Task: estimate the rev-vdW-DF2//r2SCAN+rVV10 result for the etch step (*O)3Si(CH3) + HF(g) + HF(g) → (*O)2SiF(CH3) + *OH + HF(g) (HF breaking the Si-O back bond, with a second HF as the proton's relay) on α-cristobalite SiO2(101) with 4.9 Si-CH3 per nm² (1.63 nm² cell) (remark: r2SCAN+rVV10 missed its lab check on barriers; a better way to the gas may need less; a higher saddle may lie on the way; the saddle covers only a later part of the step).
Answer: ΔE_overall (maximum of later-state minus earlier-state energy, incl. desorption) 1.52 eV